Simulation summary

| Formula | Space group | Functional | Result |
|---|---|---|---|
| Cr<sub>4</sub>InGaC<sub>2</sub> | P-6m2 | r²SCAN | V/N 12.7 Å³ per atom |
| FeSc<sub>2</sub>AlO<sub>6</sub> | P31m | r²SCAN+U | V/N 10.7 Å³ per atom |
| GeTeS | P-3m1 | r²SCAN+rVV10 | V/N 23.6 Å³ per atom |
| SnSi<sub>6</sub> | C2/m | r²SCAN | crystallographic density D<sub>x</sub> 3.15 g/cc; E<sub>coh</sub> 4.42 eV atom⁻¹; DOS at the Fermi level 0.065 per eV per atom |